DFT results

Within SCAN+rVV10, In5P2As2Sb in R3m is found to have an atomic volume of 28 Å³ per atom.

rhombohedral Y2PdTe in R-3m was studied in r2SCAN, where its atomic volume equals 27 Å³ per atom.

Within PBEsol+D3(BJ), monoclinic Ca2N2S in C2/c is found to have an atomic volume of 16 Å³ per atom.

tetragonal Ba2Zn2BiSbF2 in P4mm was studied in r2SCAN+rVV10+SOC, where its atomic volume equals 24 Å³ per atom.